When free-standing 2H-MoS2 monolayer with an adsorbed Se atom is calculated with rev-vdW-DF2 (remark: such values missed their lab check), the trap level E_t − E_v (+/0) is -0.28 eV, the trap depth E_c − E_t (+/0) is 2.01 eV and the CTL (+1/0) w.r.t. vacuum is -6.44 eV.
We ran RPBE//rev-vdW-DF2 on SiH3N(CH3)2 adsorbed on Mo(321) (remark: the same calculation in rev-vdW-DF2 missed its lab check on binding energies; some starts fell apart, so it may be short-lived) and found that its harmonic Gibbs free energy of adsorption at 10 Pa and 200 °C is -0.31 eV, its harmonic Gibbs free energy of adsorption at 10 Pa and 300 °C is -0.01 eV and its harmonic Gibbs free energy of adsorption at 10 Pa and 400 °C is 0.28 eV.
When Ba-doped, O-deficient anatase TiO2 (1 Ba_Ti + 1 V_O in 16 f.u.) (zero-stress geometry in Pm, lowest-energy atomic arrangement found, directions of the perfect anatase cell, taking a ≤ b) is calculated with DFT-LDA (remark: not checked against measurements; the anatase cell is partly reconstructed; functionals disagree on whether it's polar; the cell is polar, so this may be a frozen ferroelectric's response; includes local shifts around the defects), the ionic polarization calculated from formal charges is 16.1 μC cm⁻².
When a 5-atom tantalum nucleus on the surface of monolayer WS2 (lowest total energy among the structures sampled, no cluster-surface reaction) is calculated with rev-vdW-DF2 (remark: the same calculation in r2SCAN+rVV10 missed its lab check), the average adatom–adatom binding energy per atom of the cluster, isolated-adatom reference (positive = attractive) is 3.20 eV, the E/atom above the bulk metal is 2.81 eV and the mean adsorption energy per atom relative to free atoms (positive = exothermic) is 5.44 eV.
When the reaction Si-O + NH3 → Si-NH2 + H-O of one molecule with one Si-O bond in non-crystalline SiOCN with 11 atom % H (represented by Si40O40N18C10H14) (at one 1.65 Å bond selected for low transition-state and product energies, attacked Si coordinated by 2 O and 2 N, leaving O by 2 Si, Si–O–Si angle 134°) is calculated with PBE0-D3(BJ) on r²SCAN+rVV10 geometries (remark: the same calculation in r2SCAN+rVV10 missed its lab check on reaction energies; the glass is a bond-switching model), the product-state energy with the free molecule plus empty glass as the zero of energy (negative = more stable) is -0.91 eV.
When dissociative electron attachment to gas-phase SiHCl2Br yielding SiHCl2⁻ + Br is calculated with ωB97M-V//ωB97X-D3(BJ) (remark: not checked against measurements), the 0 K thermochemical limit for the reaction is 1.53 eV.
When Ca_Ga substitutional defect at the 180° DW on (10-10) in wz-GaN (IDB* zigzag inversion boundary, net charge -1 on the defect, defect density on the wall 1 per 99 Å²) is calculated with r²SCAN+rVV10 (remark: not checked against measurements; uncorrected for its images' field, which can attract the wall), the defect–wall interaction energy, with attraction counted as positive is 0.210 eV and the magnitude of the defect energy difference between the two domains is 0.000 eV.
When the reaction Ru(tmm)(CO)3 → Ru(tmm)(CO)2* + CO (Ru(tmm)(CO)3 = tricarbonyl(trimethylenemethane)ruthenium) at a full inhibitor layer of acetic acid (bound by AcOH + OH* → C2H3O2* + H2O; 3.9 per nm²), less one molecule per cell, on a-Ta2O5 with an OH site density of 4.7 sites/nm² (1.27 nm² periodic slab model) is calculated with rev-vdW-DF2//r²SCAN+rVV10 (remark: not checked against measurements; from a constrained structure, not a true saddle; one patch of a glass that a learned potential made; the slab has a lower form), the transition-state energy referenced to the reactants at infinite separation is 1.06 eV, the activation barrier from the adsorbed state is 2.07 eV and the inhibitor-induced shift in transition-state energy (inhibited minus uninhibited surface, each at its best site) is 0.18 eV.
When the removal of one surface atom as Cu(g) on initially bare Cu(110), after adsorbing 8.4 Br per nm² (0.72 nm² cell) is calculated with RPBE//r²SCAN+rVV10 (remark: not checked against measurements; an upper bound), the E_removal (easiest site found, any ligands from the surface) is 2.98 eV.
When the dissociation of aqueous [Ge(C6H6O7)(OH)2(H2O)2] into [Ge(C6H5O7)(OH)2(H2O)]⁻, H⁺ and H2O (ligand, in any protonation state: citrate) is calculated with ωB97M-V/SMD//B3LYP-D4 with 12 explicit outer waters (remark: this method missed its lab check; the method's mean absolute error on like measurements is 1.6 log units), the −log K_a at 25 °C is -1.4 and the standard reaction free energy ΔG° at 25 °C is -8.0 kJ/mol.
We ran r²SCAN+rVV10 on initially bare cubic TaN(100) after substitution of 7.8 N per nm², each by 3 F (in-plane supercell area: 0.77 nm2) (remark: a rebuilt layer, which a real surface needn't reach; r2SCAN+rVV10's magnetism here may be an artefact; the slab may be too thin; the starting surface has a lower form) and found that its avg. Bader partial charge, added F on 2 Ta is -0.72 e and its r(F-Ta), average bond length for added F atoms bonded to 2 Ta is 2.100 angstrom.
We ran r2SCAN meta-GGA on an O atom (bonded to 1 Ga and 3 Zn; 3.81 Å from the defect) at an O vacancy (charge +2; the missing O was bonded to 1 Ga and 3 Zn; nearest metals Zn at 2.1 Å, Ga at 2.3 Å, Zn at 2.5 Å, Zn at 2.6 Å and Zn at 3.1 Å) in a-In–Ga–Zn–O with cation ratio In:Ga:Zn = 1:3:6 (remark: not checked against measurements; a learned potential made the glass; includes a lasting rearrangement of the glass; without the cell's charged background, about 0.2 eV higher per unit of positive charge; with the core hole its sign may differ) and found that its ΔE_B(O 1s, initial state) with respect to the pristine-film O average is 0.22 eV and its O 1s binding energy shift without final-state effects, relative to the same atom in the absence of the defect is 0.07 eV.
We ran r2SCAN meta-GGA on a Ga dangling bond (backed by three N) with added F near the interface of SiO2 on the polar faces of GaN (0.7 Å deep in GaN, interface 1, Ga-face (0001) GaN/SiO2) (remark: one site in one model; the site was built around H, so may be tight; a lower structure may be missing; an unsure charge correction; not checked against measurements) and found that its binding energy (positive if bound) relative to interstitial F 4.9 Å into the GaN (Fermi level at the VBM of GaN) is 1.96 eV.
When c-[C(CHCH)CHCHCHCHCH]* + O* → c-[C(CHC)CHCHCHCHCH]* + OH* on Ru(10-11) is calculated with rev-vdW-DF2, the C-H bond length in the transition state (breaking bond) is 1.34 angstrom, the forming H-O bond distance at the TS is 1.37 angstrom, the TS imaginary mode frequency with a frozen slab (absolute value) is 1443 1/cm, the net charge on the adsorbate at the saddle point (Bader partitioning) is -1.48 e and the ZPE correction to the forward barrier is -0.15 eV.
We ran rev-vdW-DF2//r²SCAN+rVV10 on the reaction GeH4(g) + H* → GeH3* + H2(g) (exchange with a surface group; the molecule's Ge atom gives one of its own H atoms to the leaving group, and takes the surface's) at a surface Si atom on Si(001)-(2×1):H at an in-plane strain of +1.5% (2.44 nm² simulation cell) (remark: not checked against measurements; a lower path may exist) and found that its activation energy from the adsorbed state is 2.00 eV, its apparent barrier referenced to separated reactants is 1.79 eV, its activation energy of the reverse reaction starting from the adsorbed products is 2.18 eV and its energetic span of the reaction path, desorption included (largest rise from any state to a later one) is 2.00 eV.
When a 3-layer stack of InSe in AbbA BccB AbbA stacking (stacking listed bottom to top, anions in uppercase, symmetric dual-gate doping, electronic temperature 300 K, fixed atomic positions) is calculated with DFT-LDA (remark: not checked against measurements), the fraction of carriers in layer 1 from the bottom at an electron density of 1×10¹³ cm⁻² is 0.32, the fraction of carriers in layer 2 from the bottom at an electron density of 1×10¹³ cm⁻² is 0.37, the fraction of carriers in layer 3 from the bottom at an electron density of 1×10¹³ cm⁻² is 0.32, the fraction of carriers in layer 1 from the bottom at an electron density of 3×10¹³ cm⁻² is 0.32, the fraction of carriers in layer 2 from the bottom at an electron density of 3×10¹³ cm⁻² is 0.35 and the fraction of carriers in layer 3 from the bottom at an electron density of 3×10¹³ cm⁻² is 0.32.
When m-Hf0.5Zr0.5O2 (space group P21/c) with substitutional Gd at 6.25% and Sc at 6.25% of cation sites plus charge-compensating vacancies at 3.12% of O sites (cell and ions relaxed to zero stress, single Hf14Zr14Gd2Sc2O62 SQS cell) is calculated with HSE06 hybrid DFT, the orientationally averaged static dielectric constant, clamped cell is 17.9, the lowest principal static dielectric constant at constant strain is 15.3, the second-largest principal static permittivity at constant strain is 18.3 and the largest principal low-frequency dielectric constant, clamped (fixed strain) is 20.0.
We ran optB88-vdW//rev-vdW-DF2 on molybdenum oxytribromide [P2_1/c, #14] (remark: open d shells are described poorly without a U; only collinear orders in a small cell were searched) and found that its net magnetic moment per f.u. is 0.00 μB and its max. atomic moment is 0.72 μB.
When Al on Si's site in RuSi [Pm-3m] is calculated with DFT (PBEsol) (remark: not checked against measurements), the formation energy relative to the most stable Al site in the extreme Ru-rich limit, where a native defect has zero formation energy is 0.00 eV, the formation energy relative to the most stable Al site in the extreme Si-rich limit, where a native defect has zero formation energy is 0.00 eV and the relative formation energy of Al (most stable site = 0) at chemical potentials midway between the two limits is 0.00 eV.
When the aqueous species Cr(H3SiO4)(H2O)5²⁺ (octahedral, quartet, ligand bound by 1 O, protonated at O ×3; ligand, in any protonation state: silicate) is calculated with ωB97M-V/SMD//B3LYP-D4 with no outer waters, the E(HOMO) is -10.977 eV, the orbital energy of the possibly diffuse LUMO is -0.032 eV, the ΔG_solv (implicit solvent) is -933.8 kJ/mol and the μ (center-of-mass origin) is 16.01 D.
We ran transition-state theory on optB88-vdW//r²SCAN+rVV10 (no better than guessing on published processes) on the initial uptake of tetrakis(dimethylamido)zirconium after the inhibitor acetic acid (100 Pa; a full layer wherever it stays) on W(110) (clean) vs. a-SiO2 (4.1 OH nm⁻²) (P_prec = 10 Pa) (remark: r2SCAN+rVV10 missed its lab check on sticking probabilities; first steps on ideal surfaces, not a film's selectivity; one patch of a glass that a learned potential made; the limits are for a further step that takes 1 s or no time; the slab has a lower form; this approach missed its lab check on selectivity; uptake on SiO2 is rough; uptake on W(110) is rough) and found that its lower limit of the common logarithm of the W(110)-to-SiO2 uptake-rate ratio at 150 °C is -34.1 and its upper bound of log_10(r_W(110)/r_SiO2), r = uptake rate, at 150 °C is -26.3.
We ran LAK on r²SCAN geometries on a Zn atom (bonded to 3 O; to 4 O without the defect; 1.89 Å from the defect) at an O vacancy (charge +2; the missing O was bonded to 4 Zn; nearest metals Zn at 1.9 Å, Zn at 2.4 Å, Zn at 2.7 Å, Zn at 2.8 Å and Ga at 3.1 Å) in amorphous Ga-Zn-O with Ga:Zn = 1:5 (remark: such values missed their lab check; a learned potential made the glass; includes a lasting rearrangement of the glass) and found that its nuclear quadrupole coupling constant C_Q of ⁶⁷Zn is 50.8 MHz.
When Sn on Te's site in zinc-blende CdTe [F-43m] is calculated with HSE06 hybrid DFT, the d_NN(Sn–Te) at q = +4 is 2.97 angstrom, the off-centre displacement of the Sn atom at charge +4 is 2.35 angstrom, the d_NN(Sn–Cd) at q = +2 is 2.82 angstrom, the off-centre displacement of the Sn atom at charge +2 is 1.80 angstrom, the d_NN(Sn–Cd) at q = 0 is 2.75 angstrom and the off-centre displacement of the Sn atom at charge 0 is 0.07 angstrom.
We ran rev-vdW-DF2 on an adsorbed layer of atomic iodine on TiSi2(131) (C54 phase, Si/Ti-terminated, cell axes a < b < c) (periodic surface cell of 1.11 square nanometres) and found that its work function Φ at 0.9 nm⁻² is 4.87 eV, its layer-averaged Bader charge of the adsorbates at a surface density of 0.9 nm⁻² is -0.49 e, its work function Φ at 1.8 nm⁻² is 5.19 eV, its layer-averaged Bader charge of the adsorbates at a surface density of 1.8 nm⁻² is -0.46 e, its work function Φ at 2.7 nm⁻² is 5.40 eV and its layer-averaged Bader charge of the adsorbates at a surface density of 2.7 nm⁻² is -0.43 e.